Calculated properties

According to ωB97M-V//r2SCAN+rVV10, the reaction Ru(dmbd)(CO)3 → RuC9H10O3* (in which its C bonds to the surface's O; Ru(dmbd)(CO)3 = tricarbonyl(2,3-dimethylbutadiene)ruthenium) on bare amorphous HfO2 (1.19 nm² cell) (remark: r2SCAN+rVV10 missed its lab check on barriers; one patch of a glass that a learned potential made) has an energy barrier with respect to the adsorbed state of 0.72 eV and a transition-state energy relative to the separated reactants of -0.64 eV.